Simulation summary

At the r2SCAN+rVV10 level, Y2Se2S (Immm) shows an E_form of -2.24 eV/atom. At the DFT (r2SCAN) level, the Th2Zn17-type Sm₂Fe₁₅Al₂ (213̄1) surface (R3̄m, #166) shows a surface energy γ of 1.94 J/m2.